{"compound": "reaction Ru(hfac)2* + O* → Ru(CF3C(O)CC(CF3)O)(hfac)* + OH* on Ru(0001)", "system": "hfac: hexafluoroacetylacetonate", "method": "rev-vdW-DF2", "C-H distance in the transition state (breaking bond) [Å]": 1.55, "H-O distance in the transition state (forming bond) [Å]": 1.15, "magnitude of the transition state's imaginary frequency (rigid slab) [cm-1]": 1087, "net Bader charge on the adsorbate in the transition state [e]": -2.72, "zero-point correction to the forward barrier [eV]": -0.18}
{"compound": "the reaction 5 Nb(CH3)3Cl2(g) + 3 SiCl4(g) + 37/2 H2(g) → Nb5Si3(s) + 15 CH4(g) + 22 HCl(g)", "method": "ωB97M(2) with measured sublimation enthalpies and rev-vdW-DF2's formation energy of the solid", "remark": "the same calculation in ωB97M-V missed its lab check", "reaction enthalpy at 298 K [eV]": -5.40}
{"compound": "non-crystalline In–Ga–Zn oxide with [In]:[Ga]:[Zn] = 10:1:1", "system": "In atom (bonded to 5 O at 2.09 to 2.23 Å), defect-free, quenched sample 4", "method": "LAK on r2SCAN geometries", "remark": "such values missed their lab check, which had only other elements; a learned potential made the glass; the sign means little, as η is near 1", "quadrupole coupling C_Q of ¹¹⁵In [MHz]": 131}
{"compound": "titanium copper silicide (TiCuSi)", "space_group": "Pnma", "system": "r2SCAN structure, axes b < a < c", "method": "LAK", "product ρλ of resistivity and mean free path (constant mean free path, along a) [×10⁻¹⁶ Ω m²]": 13.2, "product ρλ of resistivity and mean free path (constant mean free path, along b) [×10⁻¹⁶ Ω m²]": 23.1, "product ρλ of resistivity and mean free path (constant mean free path, along c) [×10⁻¹⁶ Ω m²]": 23.4, "product ρλ of resistivity and mean free path (constant mean free path, from the conductivity's mean over directions) [×10⁻¹⁶ Ω m²]": 18.5}
{"compound": "initially bare Ge(100), with buckled dimers (p(2×2)), after adsorbing 6.3 Cl per nm²", "system": "removal of one surface atom as GeCl(g), 1.28 nm² cell", "method": "r2SCAN+rVV10", "remark": "not checked against measurements; an upper bound", "removal energy (at the easiest site found, with any ligands taken from the surface) [eV]": 4.74}
{"compound": "interstitial H in amorphous In-Ga-Zn-O with an In:Ga:Zn atomic ratio of 2:3:1", "system": "174-atom sample no. 2, Fermi level at the conduction band minimum, against ½H2", "method": "HSE06 (relaxed in HSE06)", "remark": "a learned potential made the glass; not checked against measurements; includes a lasting rearrangement of the glass", "formation energy at the most stable site (charge -1, as a hydroxyl beside two trapped electrons) [eV]": -0.06}
{"compound": "wurtzite GaN alloyed with Mg and W at 37.5% and 12.5% of the cation sites, respectively", "system": "stress-free, one quasi-random Ga24Mg18W6N48 cell", "method": "r2SCAN", "remark": "the same calculation in r2SCAN+rVV10 missed its lab check; the gap is narrow, which makes responses unsure", "optical permittivity perpendicular to c": 6.10, "optical permittivity along c": 6.50}
{"compound": "gas-phase dissociative ionization e⁻ + InMe(Me-amd) → InMe + Me-amd⁺ (rearranged) + 2 e⁻", "system": "Me-amd: N,N'-dimethylacetamidinato", "method": "B2GP-PLYP-D3(BJ)//ωB97X-D3(BJ)", "remark": "not checked against measurements", "thermochemical threshold energy at 0 K [eV]": 10.14}